Calculated properties

Stillinger-Weber (force field) gives ordered Cd0.5Hg0.5S0.5Se0.5 (space group P3m1, no. 156) (biaxially strained by +2% in the (0001) plane) a volume of 27 Å³/atom.
GGA-PBEsol gives C1 Ni2 Zn1 (space group Fm-3m, no. 225) a volume of 10 Å³/atom.